Calculated properties

crystal; system; functional; remark; nearest-neighbour distance from La [Å]
an extra La atom in amorphous Y2Si2O7; charge +3, mean over cells' lowest sites; DFT-r2SCAN; "this method missed its lab check; a learned potential made the glass"; 2.34